Calculated properties

According to DFT-HSE06, H interstitial in amorphous InGaZnO4 (cooling rate 3 K/ps) (realization no. 8 of the 168-atom cell, electron chemical potential at the CBM, atomic reference ½H2) (remark: a learned potential made the glass; the activation energy is too high, to judge by measurements) has a lowest formation energy plus long-range migration barrier (charge +1) of 0.29 eV.